Calculated properties

Formula  Symmetry  Case  Functional  Result  measured
monoclinic Na2CoO3  C2/m, No. 12  -  hybrid DFT (HSE06)  calculated band gap 2.8 eV  -
rhombohedral LaMg2Ni9  R-3m, No. 166  -  DFT-PBEsol  net moment 0.0 μB per atom  -
orthorhombic ZrPdSb  Pnma, No. 62  -  DFT-PBE  calculated band gap 0.0 eV  -
monoclinic Tl3BrF2  P2_1/m, No. 11  -  HSEsol  net moment 0.0 μB per atom  -
tetragonal MnPS4  I-4, No. 82  -  DFT (r2SCAN)  energy of formation -0.5 eV per atom  -
CaSc3SbTe4  P21/m  -  DFT (r2SCAN)  density 4.89 g/cm³; energy above competing phases 9 meV/atom; cohesive energy 4.34 eV/atom  -
hexagonal BiOF  P6_3mc, No. 186  -  DFT (r2SCAN)  energy of formation -1.8 eV per atom  -
tetragonal CuO  P4_2/mmc, No. 131  -  r²SCAN+rVV10  largest atomic moment 0.58 μB; magnetisation 0.00 T; lead of parallel spins over the best other order -39 meV per magnetic atom  CuO (C2/c): ordered moment = 0.65 μB (for Cu)
tetragonal YPt2Ga2  I4/mmm, No. 139  -  DFT (r2SCAN)  calculated band gap 0.0 eV  -
cubic KNiCrF6  F-43m, No. 216  -  r²SCAN+U fit to orders, Monte Carlo  Curie temperature by the fit to orders 100 K  -
Sc2Te  P-3m1  -  DFT-PBE  largest atomic moment 0.28 μB; magnetisation 0.16 T; size of the spin polarisation at Fermi level 33 %; lead of parallel spins over the best other order 1 meV per magnetic atom  -
Fe4Co3Ni  R-3m  -  DFT (r2SCAN)  density 8.31 g/cm³; energy above competing phases 48 meV/atom; cohesive energy 4.83 eV/atom; states at Fermi level 1.02 per eV per atom  -
monoclinic Cr3Te2Se2  C2/m, No. 12  -  DFT-PBE  largest atomic moment 2.88 μB; magnetisation 0.00 T; size of the spin polarisation at Fermi level 0.0 %; lead of parallel spins over the best other order -16 meV per magnetic atom  -
hexagonal Pr5Si3O9N3  P6_3/m, No. 176  -  DFT (r2SCAN)  energy of formation -2.9 eV per atom  -
rhombohedral Ba3Dy2O6  R-3c, No. 167  -  hybrid DFT (HSE06)  energy of formation -3.1 eV per atom  -
monoclinic Na2NiAlO4  C2/m, No. 12  -  r²SCAN+U  net moment 0.0 μB per atom  -
orthorhombic AcMnO3  Imma, No. 74  -  r²SCAN+U  net moment 0.8 μB per atom  -
PHClF  P-1  -  CCSD(T) on pairs of molecules (with Hartree-Fock, MP2 and D4 for the rest)  lattice energy by CCSD(T) 29.7 kJ/mol  -
tetragonal MnPtAs  P4/nmm, No. 129  -  DFT (r2SCAN)  energy of formation -0.3 eV per atom  -
monoclinic LiPO3  Cc, No. 9  -  DFT (r2SCAN)  calculated band gap 6.5 eV  -
rhombohedral NiBO3  R-3, No. 148  -  DFT-PBE  volume 8 Å³ per atom  -
monoclinic K2HgSe2  C2/m, No. 12  -  r²SCAN+rVV10  energy of formation -1.0 eV per atom  -
tetragonal ZrCrSi  P4/nmm, No. 129  spin-restricted  DFT-PBE  calculated band gap 0.0 eV  -
tetragonal CaNiC  P4_2/mmc, No. 131  -  DFT (r2SCAN)  net moment 0.0 μB per atom  -